Simulation summary

crystal, symmetry, method, remark, "energy of mixing ΔE_mix (reference states: MgPd2Zn and MgAu2Zn, both in space group I4/mmm) [meV per atom]"
Au4Mg3Pd2Zn3, Imm2, PBEsol, doubtful: the cell and its end members may not have kept one structure, 5.966